{"formula": "amorphous InGaZnO_x (In/Ga/Zn molar ratio 2/2/1)", "case": "In atom (bonded to 5 O and 1 H; to 5 O without the defect; 2.11 Å from the defect) at interstitial H (charge -1; as H on metal; nearest metals Zn at 1.6 Å, In at 2.1 Å, Ga at 2.7 Å, In at 2.8 Å and In at 3.3 Å)", "xc": "HSE06 on r2SCAN geometries", "remark": "such values missed their lab check, which had only other elements; a learned potential made the glass; usually not the lowest form at this charge; includes a lasting rearrangement of the glass", "indium-115 quadrupolar coupling C_Q [MHz]": -186}
{"formula": "WSi2", "sg": "I4/mmm", "case": "B migration by the interstitial mechanism", "xc": "RPBE on rescaled r2SCAN geometries", "remark": "not checked against measurements", "classical energy barrier to three-dimensional migration (no ZPE) [eV]": 2.05, "ZPE-corrected 3D migration barrier (ZPE from r2SCAN) [eV]": 2.03}